Computed values

When an In atom (bonded to 4 O and 1 H; to 5 O without the defect; 1.97 Å from the defect) at an O vacancy holding one H (charge -1; as H on metal; the missing O was bonded to 3 In and 1 Zn; nearest metals In at 2.0 Å, Zn at 2.2 Å, In at 2.3 Å, In at 2.3 Å and Ga at 3.0 Å) in amorphous In-Ga-Zn-O (In:Ga:Zn = 3:1:1) is calculated with r2SCAN (remark: such values missed their lab check, which had only other elements; a learned potential made the glass; it may ionize in a larger cell; metals trap two of the electrons, and in HSE06 such forms are almost never as stable as charge +1; includes a lasting rearrangement of the glass; the sign means little, as η is near 1), the ¹¹⁵In NQCC (C_Q) is 184 MHz and the quadrupole asymmetry parameter η is 0.95.
We ran HSE06 on r2SCAN geometries on an In atom (bonded to 6 O; 2.82 Å from the defect) at interstitial H (charge -1; as a hydroxyl; nearest metals Zn at 2.5 Å, Zn at 2.8 Å, In at 2.8 Å, In at 2.8 Å and Zn at 2.8 Å) in amorphous In-Ga-Zn-O (In:Ga:Zn = 5:1:3) (remark: such values missed their lab check, which had only other elements; a learned potential made the glass; it may ionize in a larger cell; metals trap two of the electrons, and in HSE06 such forms are almost never as stable as charge +1; includes a lasting rearrangement of the glass) and found that its ¹¹⁵In NQCC (C_Q) is 311 MHz.
We ran LAK on r2SCAN geometries on an In atom (bonded to 6 O at 2.11 to 2.30 Å) in amorphous In-Ga-Zn-O (In:Ga:Zn = 1:1:2) (quenched, defect-free, sample ID 7) (remark: such values missed their lab check, which had only other elements; a learned potential made the glass; the sign means little, as η is near 1) and found that its ¹¹⁵In NQCC (C_Q) is 98 MHz.
We ran LAK on r2SCAN geometries on an In atom (bonded to 6 O; 3.76 Å from the defect) at an O vacancy (charge +2; the missing O was bonded to 1 In and 2 Ga; nearest metals Ga at 2.1 Å, In at 2.2 Å, Ga at 2.6 Å, Ga at 2.8 Å and In at 3.6 Å) in amorphous In-Ga oxide (In:Ga = 2:1) (remark: such values missed their lab check, which had only other elements; a learned potential made the glass; includes a lasting rearrangement of the glass) and found that its ¹¹⁵In NQCC (C_Q) is -195 MHz.
We ran HSE06 on r2SCAN geometries on an In atom (bonded to 5 O and 1 H; to 6 O without the defect; 2.40 Å from the defect) at an O vacancy holding one H (charge +1; as H on metal; the missing O was bonded to 2 In and 1 Ga; nearest metals Ga at 1.7 Å, In at 2.4 Å, In at 2.6 Å, In at 3.3 Å and In at 3.6 Å) in amorphous In-Ga-Zn-O (In:Ga:Zn = 4:1:1) (remark: such values missed their lab check, which had only other elements; a learned potential made the glass) and found that its ¹¹⁵In NQCC (C_Q) is 320 MHz.
We ran r2SCAN on an In atom (bonded to 5 O; 2.74 Å from the defect) at interstitial H (charge -1; as a hydroxyl; nearest metals Zn at 2.3 Å, In at 2.5 Å, In at 2.7 Å, In at 2.8 Å and In at 2.9 Å) in indium zinc oxide (amorphous, 2 In per 1 Zn) (remark: such values missed their lab check, which had only other elements; a learned potential made the glass; it may ionize in a larger cell; metals trap two of the electrons, and in HSE06 such forms are almost never as stable as charge +1) and found that its ¹¹⁵In NQCC (C_Q) is -201 MHz and its quadrupole asymmetry parameter η is 0.42.
We ran LAK on r2SCAN geometries on an In atom (bonded to 5 O at 2.04 to 2.31 Å) in indium gallium oxide (amorphous, 3 In per 1 Ga) (quenched, defect-free, sample ID 7) (remark: such values missed their lab check, which had only other elements; a learned potential made the glass; the sign means little, as η is near 1) and found that its ¹¹⁵In NQCC (C_Q) is -154 MHz.
When an In atom (bonded to 5 O; to 6 O without the defect; 2.19 Å from the defect) at an O vacancy with one H 2.8 Å away (charge -1; as H on metal; the missing O was bonded to 4 In; the metals nearest to the vacant site are In at 1.7 Å, In at 2.0 Å, In at 2.2 Å, In at 2.4 Å and Ga at 3.4 Å) in amorphous In-Ga-Zn-O (In:Ga:Zn = 3:2:1) is calculated with HSE06 on r2SCAN geometries (remark: such values missed their lab check, which had only other elements; a learned potential made the glass; it may ionize in a larger cell; metals trap two of the electrons, and in HSE06 such forms are almost never as stable as charge +1), the ¹¹⁵In NQCC (C_Q) is 343 MHz.